Formula	Symmetry	Functional	Result
Y₃CBi	Cmmm, no. 65	r2SCAN	occupied Bi 6p band center relative to the Fermi level -3.22 eV
Na5Ti2Si2O9(PO4)	P-1	r2SCAN	effective mass of electrons at an angle of 5° to the crystallographic b axis 28 m_0
Ti₂RhIr	Fm3̄m, no. 225	r2SCAN	interband part of Im ε(ω) at a photon energy of 0.5 eV 99; interband part of Im ε(ω) at a photon energy of 0.75 eV 33; interband part of Im ε(ω) at a photon energy of 1 eV 20; interband part of Im ε(ω) at a photon energy of 1.25 eV 16; interband part of Im ε(ω) at a photon energy of 1.5 eV 12; interband part of Im ε(ω) at a photon energy of 2 eV 12
In2TeSe	I41/amd	r2SCAN+rVV10	zz component of the Se electric-field-gradient tensor in its principal axis system 7.91 ×10²¹ V/m²; Se quadrupolar asymmetry parameter η_Q 0.00
K3BeH5	I4/mcm	r2SCAN shifted to the HSE06 gap	direct absorption edge (α = 1 μm⁻¹) 5.03 eV; calculated absorption threshold measured from the band-gap energy 0.02 eV; direct absorption edge (α = 10 μm⁻¹) 6.06 eV; direct-transition absorption coefficient α(589 nm) 0.00 per μm; maximum theoretical PV efficiency for a 0.5-micrometer-thick absorber (direct absorption only) 0.0 %
CaCu₂AgAs₂	P3̄m1, no. 164	r2SCAN	E_form -0.42 eV/atom
Th	Fm-3m	r2SCAN	distance between nearest thorium atoms 3.56 Å
RuBiSb	P2₁/c, no. 14	r2SCAN	elastic stiffness C44 108 GPa; elastic stiffness C55 84.0 GPa; elastic stiffness C66 43.7 GPa; elastic stiffness C15 -0.4 GPa; elastic stiffness C25 0.0 GPa; elastic stiffness C35 -0.5 GPa
Zr5Ni	P4/mmm	r2SCAN	reflectance at 450 nm 53 %; reflectance at 550 nm 58 %; reflectance at 633 nm 60 %; reflectance at 650 nm 61 %
NaLiNpO₄	Imma, no. 74	HSE06	calculated min. direct gap 3.59 eV
ZrPt₅Sb	P4/mmm, no. 123	r2SCAN	atomic volume 17.7 Å^3/atom
Ca2Pt2Cu	Immm	r2SCAN	Ca 3d projected DOS at the Fermi level (states/eV per Ca atom) 0.19; Pt 5d projected DOS at the Fermi level (states/eV per Pt atom) 0.19; Cu 3d projected DOS at the Fermi level (states/eV per Cu atom) 0.13